First-principles data

r2SCAN+rVV10 predicts that Ce$_4$N$_2$Te$_3$ (C2/m, monoclinic) has a net spin moment of 0.00 μB per atom.